With r²SCAN+D3(BJ), we obtain for MoSeS (P-3m1) (-0.8% biaxial strain in the (0001) plane) a lattice constant a of 3.207 Å, a lattice constant c of 25.43 Å, a density of 6.070 g/cm³, a mean distance to the nearest neighbour of 2.459 Å, a shortest distance from S to its first shell of neighbours of 2.409 Å and a longest distance from S to its first shell of neighbours of 2.410 Å.